DFT results

CdHgSb2S4Cl2 [Pmn21] | PBEsol+D3 (remark: doubtful: it includes the strain energy of another functional's geometry) | enthalpy of mixing ΔH$_{mix}$ from the Pnma end members CdSbS$_{2}$Cl and HgSbS$_{2}$Cl: -3.677 meV atom⁻¹